1. Rb2Ba4O [C222]: r2SCAN+rVV10 volume per atom 64.8 Å^3/atom
2. Mg2HgIn2 [I4/mmm]: r2SCAN+rVV10 E_form -0.13 eV per atom
3. LaTe2O5Cl [Amm2]: r2SCAN+rVV10 net magnetization 0.00 Bohr magnetons per atom
4. Nb4NiGe [P4/mcc], element: Ni: r2SCAN, with a core hole average Ni 2p3/2 binding energy (core-hole method) 853.10 eV, site-to-site spread in Ni 2p3/2 binding energy (max − min) 0.00 eV
5. LiTlHPO3 [C2]: r2SCAN+rVV10 crystal density 5.12 g/cm3, energy relative to competing phases 1 meV per atom, cohesive energy 4.44 eV per atom; vs experimental value: density = 4.91 g/cm³ (monoclinic, single crystal)
6. Ba2PdO4 [I4/mmm]: DFT (r2SCAN) energy width ΔE of the transparent range above the lowest plasmon resonance 0.00 eV, spectral width of the hyperbolic region 0.84 eV, chroma C* 28, L* 58, color coordinate a* 14, color coordinate b* 24
7. Nb2Ni7Ga5 [P-3m1]: DFT (r2SCAN) volume per atom 12.8 Å^3/atom
8. romarchite (SnO): HSE06+D3 net magnetization 0.00 Bohr magnetons per atom